Sn3TiO8 in Immm, no. 71, under uniaxial strain of -4.5% in the [100] direction, other dimensions fixed; DFT-PBE; lowest optical phonon at the zone centre (negative if imaginary): 87.75 cm⁻¹
ZrHfSO in P3m1, no. 156; SCAN; energy of formation: -2.07 eV/atom
antifluorite Li2Te, ε_[001] = -1.5%, uniaxial; revPBE+D3; energy relative to the unstrained cell: 0.650 meV/atom; uniaxial stress, positive in tension: -0.608 GPa
CdCaF4 in P4/mmm, no. 123; DFT-PBE; hole mass (harmonic mean over directions): 2.029 m_e
AlGa3P3Sb in P3m1, no. 156; DFT-PBEsol; elastic constant C44: 32.18 GPa; Poisson's ratio (Hill average): 0.284; Vickers hardness (empirical estimate): 5.446 GPa; longitudinal speed of sound in a polycrystal: 5.323 km/s; transverse speed of sound in a polycrystal: 2.925 km/s; elastic Debye temperature: 345.4 K
DyZnTl in P63/mmc, on the lattice of LaZnTl; DFT-PBEsol; density of states within about 0.2 eV of the Fermi level: 2.665 states/eV per atom; spin polarisation near the Fermi level: -78.97 %; largest spin moment on one atom: 4.637 μB
Nb2CB in R-3m, no. 166; DFT-r2SCAN; density: 7.383 g/cm³; mean distance to the nearest neighbour: 2.265 Å; lattice constant a: 3.209 Å; lattice constant c: 15.78 Å; mean distance from the Nb site to its 6 nearest neighbours: 2.272 Å
Au4HfS4 in I-42m; DFT-PBE; density: 8.677 g/cm³; mean distance to the nearest neighbour: 2.509 Å; lattice constant a: 5.980 Å; lattice constant c: 11.71 Å; mean distance from the Hf site to its 4 nearest neighbours: 2.490 Å
TaHfN2 in Amm2, no. 38, ε_[001] = +3%, uniaxial; PW91; density of states within about 0.4 eV of the Fermi level: 0.314 states/eV per atom
RuCoNi2 in P-6m2; DFT (LDA); net moment: 0.65 μB/atom
PtTe2 in P-3m1, no. 164; DFT (LDA); density of states within about 0.2 eV of the Fermi level: 0.434 states/eV per atom
MgGaAlS4, two-dimensional structure; DFT-PBE (remark: doubtful); work function: 7.28 eV
BaHg2As2 in I4/mmm, -1.2% uniaxial strain along [110]; WC; calculated band gap: 0.00 eV
Tl2CdSe2O6 in R-3m; DFT-PBE; volume: 18.0 Å³/atom
WB2 in P6/mmm, on the lattice of MgB2; MACE-MPA-0 (machine-learned potential); lowest optical phonon at the zone centre (negative if imaginary): 125.4 cm⁻¹
MoN in P6_3/mmc, no. 194, (0001) in-plane biaxial strain of -1.6%; PET-OMAD-S (machine-learned potential); energy relative to the unstrained cell: 9.648 meV/atom; mean in-plane stress, positive in tension: -10.17 GPa
InAl4Sb5 in R3m, at 1 GPa; r2SCAN+rVV10 (remark: doubtful); mean electron mass: 0.31 m_e
Ga3PAs2 in P6_3mc, no. 186; PET-MAD-S 1.6 (machine-learned potential); volume: 21.9 Å³/atom
ordered Bi2Te1.5Se1.5, two-dimensional structure; DFT-PBE; mean electron mass: 0.10 m_e
AlGa3P2As2 in Pmm2, no. 25; GFN1-xTB (tight binding); volume: 22.7 Å³/atom
SnSSe, sheet, -2% biaxial strain in its plane; DFT-PBEsol (remark: without LO-TO splitting); top optical phonon: 339 cm-1
TiLiO2 in P4/mmm, no. 123; vdW-DF; density of states within about 0.2 eV of the Fermi level: 0.320 states/eV per atom; mean Fermi velocity: 4.875 10⁵ m/s; shear modulus (Hill average): 112.7 GPa; Young's modulus (Hill average): 277.9 GPa; elastic constant C11: 251.0 GPa; elastic constant C12: 142.5 GPa
GaScO3 in R3c, no. 161, at the lattice parameters of InGaO3; DFT-PBEsol; lowest optical phonon at the zone centre (negative if imaginary): 150.8 cm⁻¹
B11 CuTi; DFT-PBE; density of states within about 0.2 eV of the Fermi level: 0.603 states/eV per atom; mean Fermi velocity: 3.895 10⁵ m/s